DFT results

Formula & Method & Bulk modulus [GPa] \\
\hline
matlockite-type lead fluorobromide & rVV10, Reuss's bound, as under hydrostatic pressure & 46 \\
half-Heusler titanium cobalt antimonide & MS2 & 155 \\